Simulation summary

We ran r²SCAN on KLi4NbO5 (P-1) (at 600 K) and found that its median free path (heat carriers) is 6.0 nm, its median speed (heat carriers) is 3.1 km/s and its median lifetime (heat carriers) is 1.8 ps.
We ran r²SCAN on Nb₂Ir₂InSb (#122) (300 K) and found that its median free path (heat carriers) is 83 nm, its median speed (heat carriers) is 2.5 km/s and its median lifetime (heat carriers) is 27 ps.
When InAlSe₂ (#140) (300 K) is calculated with r²SCAN+rVV10, the median free path (heat carriers) is 9.3 nm, the median speed (heat carriers) is 2.3 km/s and the median lifetime (heat carriers) is 3.8 ps.
When Ca₃As₄ (#43) (300 K) is calculated with r²SCAN+rVV10, the median free path (heat carriers) is 37 nm, the median speed (heat carriers) is 2.4 km/s and the median lifetime (heat carriers) is 14 ps.
When wurtzite-derived Zn₂PN₃ (300 K) is calculated with r²SCAN, the median free path (heat carriers) is 340 nm, the median speed (heat carriers) is 4.0 km/s and the median lifetime (heat carriers) is 64 ps.
When Ca₂HfTiO₆ (#14) (600 K) is calculated with r²SCAN, the median free path (heat carriers) is 10 nm, the median speed (heat carriers) is 3.2 km/s and the median lifetime (heat carriers) is 2.6 ps.
We ran r²SCAN+U on NiCoF₄ (#65) (300 K) and found that its median free path (heat carriers) is 19 nm, its median speed (heat carriers) is 3.0 km/s and its median lifetime (heat carriers) is 5.5 ps.
We ran r²SCAN on NaCdAlF₆ (#62) (300 K) and found that its median free path (heat carriers) is 12 nm, its median speed (heat carriers) is 2.4 km/s and its median lifetime (heat carriers) is 5.9 ps.
We ran r²SCAN on normal spinel Mg₂TiO₄ (600 K) and found that its median free path (heat carriers) is 26 nm, its median speed (heat carriers) is 4.9 km/s and its median lifetime (heat carriers) is 5.4 ps.
When LaCoB₃O₇ (#67) (600 K) is calculated with r²SCAN+U, the median free path (heat carriers) is 4.3 nm, the median speed (heat carriers) is 3.7 km/s and the median lifetime (heat carriers) is 2.3 ps.
We ran r²SCAN on CrVO4-type TlPO₄ (300 K) and found that its median free path (heat carriers) is 10 nm, its median speed (heat carriers) is 2.1 km/s and its median lifetime (heat carriers) is 5.9 ps.
When Mn₂SnO₄ (#74) (300 K) is calculated with r²SCAN+U, the median free path (heat carriers) is 110 nm, the median speed (heat carriers) is 3.2 km/s and the median lifetime (heat carriers) is 32 ps.
When Sc₂C (#164) (300 K) is calculated with r²SCAN, the median free path (heat carriers) is 62 nm, the median speed (heat carriers) is 4.3 km/s and the median lifetime (heat carriers) is 13 ps.
When Sr₂NBr (#166) (300 K) is calculated with r²SCAN, the median free path (heat carriers) is 14 nm, the median speed (heat carriers) is 2.2 km/s and the median lifetime (heat carriers) is 6.2 ps.
When BaLa₂PtO₅ (#127) (300 K) is calculated with r²SCAN, the median free path (heat carriers) is 7.8 nm, the median speed (heat carriers) is 2.2 km/s and the median lifetime (heat carriers) is 4.5 ps.
We ran r²SCAN on SrMo₂O₄(AsO₄)₂ (#14) (300 K) and found that its median free path (heat carriers) is 5.1 nm, its median speed (heat carriers) is 2.0 km/s and its median lifetime (heat carriers) is 2.9 ps.
When BaCoTeO₆ (#5) (600 K) is calculated with r²SCAN+U, the median free path (heat carriers) is 11 nm, the median speed (heat carriers) is 2.7 km/s and the median lifetime (heat carriers) is 4.8 ps.
When MgNiF₄ (#109) (600 K) is calculated with r²SCAN+U, the median free path (heat carriers) is 11 nm, the median speed (heat carriers) is 3.3 km/s and the median lifetime (heat carriers) is 3.0 ps.
We ran r²SCAN on InIrSe₃ (#12) (300 K) and found that its median free path (heat carriers) is 130 nm, its median speed (heat carriers) is 2.1 km/s and its median lifetime (heat carriers) is 56 ps.
We ran r²SCAN+U on ZnNi₉O₁₀ (#2) (300 K) and found that its median free path (heat carriers) is 94 nm, its median speed (heat carriers) is 3.6 km/s and its median lifetime (heat carriers) is 21 ps.
When BaSnTeO6 (P312) (at 300 K) is calculated with r²SCAN, the median free path (heat carriers) is 29 nm, the median speed (heat carriers) is 2.5 km/s and the median lifetime (heat carriers) is 13 ps.
We ran r²SCAN on Tb₃ReO₇ (#38) (300 K) and found that its median free path (heat carriers) is 31 nm, its median speed (heat carriers) is 2.6 km/s and its median lifetime (heat carriers) is 8.8 ps.
We ran r²SCAN+U on BaV(SO₄)₂ (#148) (300 K) and found that its median free path (heat carriers) is 20 nm, its median speed (heat carriers) is 2.6 km/s and its median lifetime (heat carriers) is 6.6 ps.
We ran r²SCAN on YMg₂Cr₃S₈ (#166) (300 K) and found that its median free path (heat carriers) is 110 nm, its median speed (heat carriers) is 2.8 km/s and its median lifetime (heat carriers) is 34 ps.
When LiBeBO₃ (#2) (600 K) is calculated with r²SCAN, the median free path (heat carriers) is 23 nm, the median speed (heat carriers) is 4.5 km/s and the median lifetime (heat carriers) is 4.1 ps.
We ran r²SCAN+rVV10 on Al2SbP (P-4m2) (at 600 K) and found that its median free path (heat carriers) is 110 nm, its median speed (heat carriers) is 2.8 km/s and its median lifetime (heat carriers) is 41 ps.
When Y₂MnCrO₆ (#14) (600 K) is calculated with r²SCAN+U, the median free path (heat carriers) is 19 nm, the median speed (heat carriers) is 3.6 km/s and the median lifetime (heat carriers) is 5.0 ps.
We ran r²SCAN+rVV10 on CuAlCr4Te8 (F-43m) (at 600 K) and found that its median free path (heat carriers) is 64 nm, its median speed (heat carriers) is 2.0 km/s and its median lifetime (heat carriers) is 27 ps.
We ran r²SCAN on TmP₅ (#11) (300 K) and found that its median free path (heat carriers) is 90 nm, its median speed (heat carriers) is 2.9 km/s and its median lifetime (heat carriers) is 25 ps.
When GeO (#19) (600 K) is calculated with r²SCAN, the median free path (heat carriers) is 7.7 nm, the median speed (heat carriers) is 1.9 km/s and the median lifetime (heat carriers) is 4.1 ps.
We ran r²SCAN+U on MnFeSi₂O₆ (#15) (300 K) and found that its median free path (heat carriers) is 16 nm, its median speed (heat carriers) is 3.3 km/s and its median lifetime (heat carriers) is 4.4 ps.
When Ag2HfF6 (P-62m) (at 300 K) is calculated with r²SCAN, the median free path (heat carriers) is 2.4 nm, the median speed (heat carriers) is 2.0 km/s and the median lifetime (heat carriers) is 1.1 ps.